DFT results

LDA predicts that Pb2HFBr2 (P-4m2) has a directionally averaged hole effective mass (harmonic mean) of 0.572 m_e.

TASK gives tetragonal Pb₃Hg₂S₅ (I4/mmm, #139) a directionally averaged hole effective mass (harmonic mean) of 0.488 m_e.

rVV10 gives monoclinic C₂H₆O₆ (P2₁/c, #14) (at 1.5 GPa) (remark: doubtful) a directionally averaged hole effective mass (harmonic mean) of 1.676 m_e.

HSE06 gives tetragonal KNaSe (P4/nmm, #129) (remark: doubtful) a directionally averaged hole effective mass (harmonic mean) of 1.357 m_e.

r²SCAN+D3(BJ) predicts that monoclinic ordered GaTeCl₀.₅Br₀.₅ (Cm, #8) has a directionally averaged hole effective mass (harmonic mean) of 0.512 m_e.

GGA-PBEsol predicts that monoclinic Rb₄CuAu₃O₈ (Cm, #8) (at 0.5 GPa) (remark: doubtful) has a directionally averaged hole effective mass (harmonic mean) of 2.124 m_e.

LDA predicts that orthorhombic BaGa₂Se₄ (Cccm, #66) (+1.5% biaxial strain in the (010) plane) has a directionally averaged hole effective mass (harmonic mean) of 0.557 m_e.

rev-vdW-DF2 predicts that orthorhombic molybdenum trisulfide (MoS₃) (Pnma, #62) (+1.2% biaxial strain in the (001) plane) has a directionally averaged hole effective mass (harmonic mean) of 1.015 m_e, a strain energy of 1.064 meV per atom and an average of the two in-plane principal stresses (tension taken as positive) of 0.714 GPa.

LDA gives monoclinic Au₂HgSiS₃Se (Cm, #8) (on the lattice of Ag2HgSiS3Se) a directionally averaged hole effective mass (harmonic mean) of 0.344 m_e.

LDA predicts that SiH4 (I-43m) (-0.8% biaxial strain in the (111) plane) has a directionally averaged hole effective mass (harmonic mean) of 0.853 m_e, a strain energy of 0.259 meV per atom and an average of the two in-plane principal stresses (tension taken as positive) of -0.209 GPa.

r²SCAN predicts that InB2NAsP (Pm) has a directionally averaged hole effective mass (harmonic mean) of 0.288 m_e and a median optical excitation energy of 5.481 eV.

MS2 gives monoclinic InHOSe (P2₁/m, #11) (remark: doubtful) a directionally averaged hole effective mass (harmonic mean) of 0.470 m_e.

rev-vdW-DF2 gives As7PS12 (Pm) a directionally averaged hole effective mass (harmonic mean) of 0.986 m_e.

GGA-PBEsol gives LiCa2AgCl6 (R3) (at 2 GPa) (remark: doubtful) a directionally averaged hole effective mass (harmonic mean) of 3.372 m_e.

rVV10 gives monoclinic C₂H₂N₄O₁₂ (P2₁/c, #14) (-2.4% biaxial strain in the (010) plane) a directionally averaged hole effective mass (harmonic mean) of 3.064 m_e, a strain energy of 1.075 meV per atom and an average of the two in-plane principal stresses (tension taken as positive) of -0.694 GPa.

LDA gives monoclinic CaPb₂SnTe₃S (Pm, #6) (remark: doubtful) a directionally averaged hole effective mass (harmonic mean) of 0.175 m_e.